rutile (TiO2), Li_i center; r2SCAN; QTAIM charge of the Li atom with the defect in the +1 charge state: 0.88 e
N vacancy at the 180° domain wall on (11-20) in wurtzite AlN, armchair-type inversion boundary, defect charge +3, wall area per defect 107 Å²; r²SCAN+rVV10 (remark: not checked against measurements; uncorrected for its images' field, which can attract the wall); E_bind (defect–wall, positive when attractive): 0.312 eV; unsigned energy difference of the defect between the two domains: 0.000 eV
CdS (P63mc), γ-line for a rigid shift of 1/3[-1-123] on the (11-22) plane, cut between adjacent atomic planes with a spacing of 1.34 Å; HSE06 on r²SCAN geometries (remark: not checked against measurements); unstable SFE with both in-plane and out-of-plane relaxation: 857 mJ/m²
C2H5* → CH3CH* + H* on Mo(111); r²SCAN+rVV10//rev-vdW-DF2 (remark: not checked against measurements); ΔE_rxn (species adsorbed separately): 0.02 eV